[r²SCAN] La2MgH8 (space group Immm): formation energy = -0.55 eV per atom